{"formula": "Y5GeSe5", "sg": "C2/m", "xc": "r²SCAN+rVV10", "mean Bader atomic volume of yttrium [Å3]": 15.6, "mean Bader atomic volume of germanium [Å3]": 34.3, "mean Bader atomic volume of selenium [Å3]": 34.8}